DFT results

Task: estimate the LC-ωPBE-D3(BJ)/SMD//B3LYP-D4 result for the Si–H bond-breaking reaction of the model silicon cluster Si(SiH$_3$)(OH)$_2$-H with NH$_2$O⁻ in water (3 extra explicit H2O, [etchant] = 1 M, associative pathway) (remark: this method missed its lab check; the change with temperature is unreliable; a lower path may exist).
Answer: log10 of the Eyring rate constant per bond (s⁻¹) at 80 °C and 1 M etchant 2.1

Task: estimate the LAK on r2SCAN geometries result for an In atom (bonded to 5 O; to 4 O without the defect; 2.72 Å from the defect) at interstitial H (charge -1; as a hydroxyl; nearest metals In at 2.6 Å, In at 2.7 Å, In at 2.7 Å, In at 2.7 Å and In at 2.7 Å) in amorphous indium gallium zinc oxide with an atomic ratio of In:Ga:Zn = 4:1:1 (remark: such values missed their lab check, which had only other elements; a learned potential made the glass; the structure isn't a minimum in HSE06; it may ionize in a larger cell; metals trap two of the electrons, and in HSE06 such forms are almost never as stable as charge +1).
Answer: indium-115 quadrupolar coupling C_Q -237 MHz